Simulation summary

crystal; space group; functional; remark; energy of mixing from CaMgS2 and CaMgSe2 in the Cmcm structure [meV/atom]
Ca2Mg2SeS3; Amm2; LDA; doubtful: the cell and its end members may not have kept one structure; 6.824